First-principles data

r²SCAN+rVV10 predicts that the reaction Ge2H6 → GeH3* + GeH3* on amorphous HfO2 surface bearing 6.7 OH groups per nm² (1.19 nm² surface unit cell) (remark: not checked against measurements; one patch of a glass that a learned potential made) has a ΔEr for forming the adsorbed products from the non-interacting reactants, with the surface annealed of -0.02 eV.